First-principles data

Ba3CrNb2O9 in No. 164, at a temperature of 300 K
functional: r²SCAN+U
50% thermal conductivity accumulation frequency: 64 1/cm
90% thermal conductivity accumulation frequency: 266 1/cm

HfSeS in No. 11, at a temperature of 600 K
functional: r²SCAN+rVV10
κ_L,a: 5.8 W m⁻¹ K⁻¹
b-axis lattice thermal conductivity: 6.0 W m⁻¹ K⁻¹
c-axis phonon thermal conductivity k_ph: 0.98 W m⁻¹ K⁻¹